| Compound | Space group | System | Method | Median energy of optical excitations [eV] | Mean in-plane stress σ∥ (positive = tensile) [GPa] |
|---|---|---|---|---|---|
| AsP3 | R3m | (0001) biaxial strain, ε = -2.25% | r2SCAN+D3(BJ) | 4.538 | 0.446 |